{"formula": "elementary step C₂H₄* → 2CH₂* on the Rh(111) surface", "xc": "rev-vdW-DF2", "remark": "this method missed its lab check", "forward activation barrier from the adsorbed reactant [eV]": 1.23, "Ea,app (from the gas-phase reactant) [eV]": -0.03}
{"formula": "the reaction SiHOC(CF3)(CHC(CF3)(O))* → SiOC(CF3)(CHC(CF3)(O))* + H* on Ir(211)", "xc": "optB88-vdW//rev-vdW-DF2", "remark": "the same calculation in rev-vdW-DF2 missed its lab check; the saddle has no imaginary mode on a rigid slab; the saddle is mainly another motion than the bond's breaking", "forward activation barrier from the adsorbed reactant [eV]": 0.00}
{"formula": "dissociation of adsorbed CH₃CH₂CH₂CH₂ into adsorbed CH₃CH₂CH₂CH and H on the Al/Ir-terminated IrAl(110) surface", "xc": "r2SCAN+rVV10//rev-vdW-DF2", "remark": "the same calculation in rev-vdW-DF2 missed its lab check", "forward activation barrier from the adsorbed reactant [eV]": 0.56}
{"formula": "Mo(CO)₆(a) → Mo(CO)₅(a) + CO(a) at the Si-terminated Mo₃Si(110) surface", "xc": "optB88-vdW//rev-vdW-DF2", "remark": "the same calculation in rev-vdW-DF2 missed its lab check", "forward activation barrier from the adsorbed reactant [eV]": 0.79, "Ea,app (from the gas-phase reactant) [eV]": 0.26}
{"formula": "surface reaction cyclo[CCCHCHCHCH](a) → CHCHCHCHCC(a) on the Mo(111) facet", "xc": "RPBE//rev-vdW-DF2", "forward activation barrier from the adsorbed reactant [eV]": 0.72}
{"formula": "ligand dissociation step AlH(Me-amd)(ad) → AlH(ad) + Me-amd(ad) on the Al/Ni-terminated (110) face of NiAl", "case": "Me-amd: N,N'-dimethylacetamidinate", "xc": "rev-vdW-DF2", "remark": "this method missed its lab check; the saddle has no imaginary mode on a rigid slab", "forward activation barrier from the adsorbed reactant [eV]": 1.37}
{"formula": "elementary step cyclo[CH₂CH₂CH₂CHCH]* → cyclo[CH₂CH₂CHCHCH]* + H* on the Ni/Si-terminated NiSi(111) surface", "xc": "RPBE//rev-vdW-DF2", "forward activation barrier from the adsorbed reactant [eV]": 1.25, "Ea,app (from the gas-phase reactant) [eV]": 0.51}
{"formula": "reaction Ru(EtCp)2* → Ru(EtCp)* + (EtCp)* on Ru(0001) precovered with 10.1 H per nm²", "case": "simulation cell of 1.59 nm² in the surface plane", "xc": "RPBE//rev-vdW-DF2", "remark": "the search may have missed a lower arrangement of the layer; DFT didn't follow the whole path; the reactant is unbound in this method, so this means little", "forward activation barrier from the adsorbed reactant [eV]": 1.81}
{"formula": "the reaction C2H5* → CH3CH* + H* on Ru/Si-terminated CsCl-type RuSi(110)", "xc": "rev-vdW-DF2", "remark": "this method missed its lab check", "forward activation barrier from the adsorbed reactant [eV]": 0.67}
{"formula": "reaction N2* → 2 N* on Si-terminated HfSi(210) (axes b < c < a)", "xc": "r2SCAN+rVV10//rev-vdW-DF2", "remark": "the same calculation in rev-vdW-DF2 missed its lab check", "forward activation barrier from the adsorbed reactant [eV]": 0.77, "Ea,app (from the gas-phase reactant) [eV]": 0.02}
{"formula": "SiClI₃(ads) → SiI₃(ads) + Cl(ads) on Si-terminated tetragonal WSi₂(112)", "xc": "optB88-vdW//rev-vdW-DF2", "remark": "the same calculation in rev-vdW-DF2 missed its lab check; an adsorbate has partly split", "forward activation barrier from the adsorbed reactant [eV]": 0.35}
{"formula": "the reaction AlH(Cp)* → AlH* + (Cp)* on Al-terminated Al3Ta(110)", "xc": "r2SCAN+rVV10//rev-vdW-DF2", "remark": "the same calculation in rev-vdW-DF2 missed its lab check; the saddle has no imaginary mode on a rigid slab", "forward activation barrier from the adsorbed reactant [eV]": 0.77}
{"formula": "the reaction Al(CH3)F* → Al(CH3)* + F* on Al-terminated RuAl(100)", "xc": "optB88-vdW//rev-vdW-DF2", "remark": "the same calculation in rev-vdW-DF2 missed its lab check", "forward activation barrier from the adsorbed reactant [eV]": 0.84}
{"formula": "the reaction Co(CH3CH(CH2)CH3)Cl* → Co(CH3C(CH2)CH3)Cl* + H* on Al/Co-terminated CoAl(110)", "xc": "optB88-vdW//rev-vdW-DF2", "remark": "the same calculation in rev-vdW-DF2 missed its lab check; the program warned about an electronic state; the barrier may be too low, as DFT didn't follow the whole path; the saddle is mainly another motion than the bond's breaking", "forward activation barrier from the adsorbed reactant [eV]": 0.27}
{"formula": "SiH₃I* → SiH₃* + I* on the Si-terminated NiSi₂(111) surface", "xc": "optB88-vdW//rev-vdW-DF2", "remark": "the same calculation in rev-vdW-DF2 missed its lab check", "forward activation barrier from the adsorbed reactant [eV]": 0.37, "Ea,app (from the gas-phase reactant) [eV]": -0.10}
{"formula": "reaction C2* → 2 C* on Mo/N-terminated β-Mo2N(001)", "xc": "RPBE//rev-vdW-DF2", "remark": "the saddle has no imaginary mode on a rigid slab; a lower path, on which other bonds change too, may exist", "forward activation barrier from the adsorbed reactant [eV]": 1.85}
{"formula": "Br loss from SiBr₂I₂* to give SiBrI₂* and Br* on the Si-terminated (101̄1) facet of hexagonal-phase MoSi₂", "xc": "r2SCAN+rVV10//rev-vdW-DF2", "remark": "the same calculation in rev-vdW-DF2 missed its lab check; the surface itself rearranges", "forward activation barrier from the adsorbed reactant [eV]": 0.57, "Ea,app (from the gas-phase reactant) [eV]": -0.12}
{"formula": "transfer of one H atom from adsorbed Cp to the W(110) surface to leave adsorbed cyclo[CCHCHCHCH]", "xc": "rev-vdW-DF2", "remark": "this method missed its lab check", "forward activation barrier from the adsorbed reactant [eV]": 0.91}
{"formula": "SiCl₃N(CH₃)₂(a) → N(CH₃)₂(a) + SiCl₃(a) at the Si-terminated NbSi₂(101̄2) surface", "xc": "r2SCAN+rVV10//rev-vdW-DF2", "remark": "the same calculation in rev-vdW-DF2 missed its lab check", "forward activation barrier from the adsorbed reactant [eV]": 1.34, "Ea,app (from the gas-phase reactant) [eV]": 0.61}
{"formula": "the reaction CH3NH* → CH2NH* + H* on Si/Ti-terminated C54-TiSi2(131) (axes a < b < c)", "xc": "RPBE//rev-vdW-DF2", "remark": "the barrier may be too low, as DFT didn't follow the whole path", "forward activation barrier from the adsorbed reactant [eV]": 1.22}
{"formula": "splitting of CHNC* into CH* + CN* on the mixed cobalt/silicon-terminated CoSi(100) surface", "xc": "RPBE//rev-vdW-DF2", "forward activation barrier from the adsorbed reactant [eV]": 0.92}
{"formula": "decomposition NH₂* → NH* + H* over Si-terminated IrSi(011), indexed with b < a < c", "xc": "r2SCAN+rVV10//rev-vdW-DF2", "remark": "the same calculation in rev-vdW-DF2 missed its lab check", "forward activation barrier from the adsorbed reactant [eV]": 1.64}
{"formula": "surface reaction CH₃N(CH)CH₂CN(CH₃)CH₃_ads → CH₃N(CH)CH₂CN(CH₂)CH₃_ads + H_ads on single-crystal Co(0001)", "xc": "optB88-vdW//rev-vdW-DF2", "remark": "the same calculation in rev-vdW-DF2 missed its lab check", "forward activation barrier from the adsorbed reactant [eV]": 0.95}
{"formula": "AlH(CH₃)₂Cl(a) → AlH(CH₃)Cl(a) + CH₃(a) at the Al-terminated Al₃Ti(110) surface", "xc": "rev-vdW-DF2", "remark": "this method missed its lab check; the saddle is mainly another motion than the bond's breaking", "forward activation barrier from the adsorbed reactant [eV]": 0.26}